Calculated properties

* KSbO3-type Bi3Ru3O11: HSE largest sphere-integrated Ru moment magnitude 1.30 μ_B, largest sphere-integrated O moment magnitude 0.12 μ_B
* MgV2O6 (C2/m, #12): r²SCAN electron effective mass m* 3.30 m_e
* Tl3LaPu2Se6 (C2/m, #12): r2SCAN+rVV10 maximum integrated spin magnetization within an atomic sphere 4.83 μ_B
* La3RuAl3Ge2 (P-62m, #189): r²SCAN number of 3p electrons per aluminum atom in filled states 2.0, occupied Al 3p band center relative to the Fermi level -2.88 eV, number of 4s electrons per germanium atom in filled states 1.3, occupied Ge 4s band center relative to the Fermi level -8.31 eV, number of 4p electrons per germanium atom in filled states 2.9, occupied Ge 4p band center relative to the Fermi level -2.16 eV
* RaTa6O16 (Amm2, #38): r²SCAN electron DOS effective mass 1.5 m_e, effective density of states in the conduction band at room temperature 4.5e+19 cm⁻³, energy difference between the first and second conduction bands 0.07 eV, hole eff. mass 2.6 m_e, effective hole mass for density of states calculations 3.4 m_e, effective density of states in the valence band at room temperature 1.5e+20 cm⁻³
* CrNi9Si2 (P4/mmm, #123): r²SCAN imaginary part of the interband dielectric function at 0.5 eV 65, imaginary part of the interband dielectric function at 0.75 eV 58, imaginary part of the interband dielectric function at 1 eV 64, imaginary part of the interband dielectric function at 1.25 eV 52, imaginary part of the interband dielectric function at 1.5 eV 50, imaginary part of the interband dielectric function at 2 eV 28
* Sr8In2Sn (C2/m, #12): r²SCAN elastic stiffness C44 19.4 GPa, elastic stiffness C55 7.6 GPa, elastic stiffness C66 17.6 GPa, elastic stiffness C15 -5.5 GPa, elastic stiffness C25 0.2 GPa, elastic stiffness C35 -0.8 GPa
* LiTl2MoF6 (Fm-3m, #225): r2SCAN+U elastic stiffness C11 66.3 GPa, elastic stiffness C12 45.1 GPa, elastic stiffness C44 26.0 GPa
* ZrRhAu2 (P4/nmm): r²SCAN elastic shear modulus 53.7 GPa, modulus of elasticity in tension 146 GPa, Poisson ratio 0.36, crystallographic density Dx 14.1 g/cc, bulk modulus 171 GPa, universal anisotropy index (5G_V/GR + KV/KR − 6) 0.65
* Sr4Te3Se (P2/c, #13): r2SCAN+rVV10 electron effective mass m* 0.37 m_e
* MnHClF2 (P2_1/m, #11): r2SCAN+U+rVV10 heat of formation -2.0 eV per atom
* Li3Pd4Sb (I4/mmm): r²SCAN Pd 4d contribution to N(EF) in states per eV per Pd atom 0.22, Sb 5s contribution to N(EF) in states per eV per Sb atom 0.077, Sb 5p contribution to N(EF) in states per eV per Sb atom 0.54
* MnSnS3 (Pnma): r2SCAN+rVV10 unscreened plasma frequency 1.25 eV, rms band velocity at the Fermi level 2.44 ×10⁵ m/s, ρ·λ 83.7 ×10⁻¹⁶ Ω m², minimum plasma energy ħω_p 1.14 eV, highest plasma frequency ωp in any direction 1.31 eV, figure of merit ρλ along the optimal transport axis 72.7 ×10⁻¹⁶ Ω m²
* Sr4Mg3Ga2 (C2/m, #12): r²SCAN reflectance (λ = 450 nm) 51 %, reflectance (λ = 550 nm) 60 %, reflectance (λ = 633 nm) 63 %, reflectance (λ = 650 nm) 63 %
* Y2NiSb2 (P6_3/mmc, #194): r²SCAN volume-normalised absorption cross-section of a small spherical particle in water over 400–700 nm 14 μm²/μm³, volume-normalised absorption cross-section of a small spherical particle in water over 700–1350 nm 5.6 μm²/μm³
* Au5Bi2Sb2 (C2/m, #12): r2SCAN+rVV10 average QTAIM charge of Au -0.44 e, average QTAIM charge of Bi 0.58 e, average QTAIM charge of Sb 0.52 e